Calculated properties

## aqueous [In(C6H4O2)3]³⁻, octahedral, singlet, ligand bound by 6 phenolic O; ligand, in any protonation state: catecholate
B3LYP-D4/C-PCM with 12 explicit outer waters results
mean bond length from In to the ligand's phenolic O: 2.183 Å
number of hydrogen bonds donated to the outer waters: 0.00
number of hydrogen bonds accepted from the outer waters: 9